Computed values

[r2SCAN+rVV10//rev-vdW-DF2] cyclo[CCH2CH2CHCHCH2CHCH]* + O* → cyclo[CCH2CH2CHCCH2CHCH]* + OH* on Rh(100) (remark: the same calculation in rev-vdW-DF2 missed its lab check): ΔE‡ from the separately adsorbed reactants = 1.24 eV
[rev-vdW-DF2] reaction Ir(MeCp)(chd)* + O* → Ir(MeCp)* + cyclo[CH(O)CHCH2CH2CHCH]* on Ir(100), chd: 1,3-cyclohexadiene (remark: this method missed its lab check; an adsorbate's ring lies on the surface, and has nearly left its metal; the path may rise further; the barrier may be far too high, as the path may not begin at the reactant's lowest pose; only an estimate, as no saddle converged): ΔE‡ from the separately adsorbed reactants = 1.43 eV
[optB88-vdW//rev-vdW-DF2] reaction Ru(EtCp)2* + O* → Ru(EtCp)* + cyclo[C(CH2CH3)(O)CHCHCHCH]* on Ru(0001) precovered with 7.5 O per nm², 1.59 nm² surface supercell (remark: the same calculation in rev-vdW-DF2 missed its lab check on clean surfaces' barriers; the path may rise further; only an estimate, as no saddle converged): ΔE‡ from the separately adsorbed reactants = 1.44 eV